Simulation summary

Task: estimate the DFT-r2SCAN result for Ca4InSnN2 [Amm2].
Answer: unscreened plasma energy of the conduction electrons 3.29 eV, minimum unscreened plasma energy over polarizations 0.29 eV, lowest-energy plasmon 11.50 eV, solar energy absorption of an opaque layer 51 %, daylight transmittance of a 10 nm film 40 % and width of the hyperbolic frequency range 1.73 eV

Task: estimate the DFT-r2SCAN result for RbNaGeO3 [Pna21].
Answer: mean Bader atomic volume of rubidium 24.0 Å3, mean Bader atomic volume of sodium 8.7 Å3, mean Bader atomic volume of germanium 8.0 Å3 and mean Bader atomic volume of oxygen 17.1 Å3